We ran MS-B86bl on NbWCoCu (Pmm2) and found that its electronic density of states near the Fermi level (within about 0.2 eV) is 0.691 states/eV per atom and its average Fermi velocity is 3.665 10⁵ m/s. When YAg2Sb (P63/mmc) (in the unit cell of YPd2Sb) is calculated with r2SCAN, the computed band-gap energy is 0.00 eV.